Task: estimate the r2SCAN+rVV10 result for a slab model of the orthorhombic Pca21 Hf0.5Zr0.5O2 (100) surface (free-standing, 6 cation layers) (c-axis polarization, alternating hafnium and zirconium planes, HF uptake of 1 per 26 Å² per side) (remark: not checked against measurements; the bare film is only metastable).
Answer: mean HF uptake energy per molecule, relative to the adsorbate-free film (negative if downhill) -2.566 eV